{"formula": "Sr₂TiZrO₆", "sg": "P4/mmm, No. 123", "xc": "SevenNet-l3i5 (machine-learned potential)", "formation energy [eV/atom]": -3.15}
{"formula": "CdPbSi", "sg": "P63/mmc", "xc": "MS2", "remark": "doubtful: it includes the strain energy of another functional's geometry", "formation energy [eV/atom]": 0.51}
{"formula": "RuNiAl₄", "sg": "R3̄m, No. 166", "xc": "PBE", "remark": "doubtful: it includes the strain energy of another functional's geometry", "formation energy [eV/atom]": -0.37}
{"formula": "TaWN₂", "sg": "P3̄m1, No. 164", "xc": "LDA", "remark": "doubtful: it includes the strain energy of another functional's geometry", "formation energy [eV/atom]": -1.21}
{"formula": "AuBiSe₂", "sg": "P3m1, No. 156", "xc": "PBEsol+D3(BJ)", "remark": "doubtful: it includes the strain energy of another functional's geometry", "formation energy [eV/atom]": 0.10}
{"formula": "Lu₂AuAlSe₅", "sg": "P3m1, No. 156", "xc": "rev-vdW-DF2", "formation energy [eV/atom]": -1.08}
{"formula": "PtNiGe", "sg": "Pm, No. 6", "xc": "PBEsol", "formation energy [eV/atom]": -0.37}
{"formula": "CdCo₂O₃", "sg": "I4̄m2, No. 119", "xc": "PBE", "remark": "not the ground state", "formation energy [eV/atom]": -0.75}
{"formula": "TaCo2Ni", "sg": "Pmm2", "xc": "PBEsol", "remark": "doubtful: it includes the strain energy of another functional's geometry", "formation energy [eV/atom]": -0.08}
{"formula": "GaAl2Sb3", "sg": "Cc", "xc": "LDA", "remark": "doubtful: it includes the strain energy of another functional's geometry", "formation energy [eV/atom]": -0.14}
{"formula": "InGaAsSb", "sg": "R3m, No. 160", "xc": "revPBE", "formation energy [eV/atom]": -0.24}
{"formula": "SnPb₂O₆", "sg": "C2/m, No. 12", "xc": "PBEsol", "formation energy [eV/atom]": -1.10}
{"formula": "V₆RuGe", "sg": "Pm3̄, No. 200", "xc": "PBE", "formation energy [eV/atom]": -0.29}
{"formula": "SrTiRu₂Si₂", "sg": "P4mm, No. 99", "xc": "PBE", "formation energy [eV/atom]": -0.49}
{"formula": "MoCoNi", "sg": "I4mm, No. 107", "xc": "PBEsol", "formation energy [eV/atom]": 0.05}
{"formula": "GePbCSn", "sg": "P3m1, No. 156", "xc": "r2SCAN", "remark": "doubtful: it includes the strain energy of another functional's geometry", "formation energy [eV/atom]": 0.78}